Calculations on NaBiHg4Se3 (sodium bismuth mercury selenide) [P-43m, cubic] with r2SCAN+rVV10 yield a calculated band gap of 0.0 eV.

With r2SCAN+rVV10, we obtain for Br2 Se4 [C2, monoclinic] a calculated band gap of 0.7 eV.

Calculations on SrErAgSi3 (strontium erbium silver silicide) [Fmmm, orthorhombic] with r2SCAN meta-GGA (remark: 4f levels left out) yield a calculated band gap of 0.0 eV.

Calculations on B2 Be1 O4 [I-4, tetragonal] with HSE06 hybrid DFT yield a calculated band gap of 8.8 eV.

Calculations on Zr2N (zirconium nitride) [P63/mmc, hexagonal] (nonmagnetic calculation) with r2SCAN meta-GGA yield a calculated band gap of 0.0 eV.

Calculations on Ti2Mo3Mn6In intermetallic [Immm, orthorhombic] with r2SCAN meta-GGA yield a calculated band gap of 0.0 eV.

Calculations on BaSrLa4Re8O24 [Pm] with HSE06 hybrid DFT yield a calculated band gap of 2.3 eV.

With HSE06 hybrid DFT, we obtain for ZnMn4S5 [I-4m2] a calculated band gap of 3.5 eV.

Calculations on HgZnSe2 [I-42d] with r2SCAN meta-GGA yield a calculated band gap of 0.4 eV.

Calculations on F1 Hg2 I1 [P-421m, tetragonal] with HSE06 hybrid DFT yield a calculated band gap of 2.7 eV.

Calculations on As2 Be1 Ge1 Mn6 Nb6 Si2 [P3, trigonal] with r2SCAN meta-GGA yield a calculated band gap of 0.0 eV.

Calculations on AlMo3O6 (aluminum molybdenum oxide) [Pna21, orthorhombic] with r2SCAN meta-GGA yield a calculated band gap of 0.0 eV.